{"formula": "Fe3S4", "sg": "Fd-3m", "xc": "DFT-PBE", "net spin moment [μB/atom]": 0.28}
{"formula": "orthorhombic Nb2ZrTiO8", "sg": "Pmm2, #25", "xc": "revTPSS", "net spin moment [μB/atom]": 0.17}
{"formula": "hexagonal LaFe2CoSi2", "sg": "P6/mmm, #191", "xc": "DFT-PBE", "net spin moment [μB/atom]": 0.25}
{"formula": "orthorhombic Co2TiWO8", "sg": "Amm2, #38", "case": "keeping the Co2ZrWO8 lattice", "xc": "r2SCAN+rVV10", "net spin moment [μB/atom]": 0.67}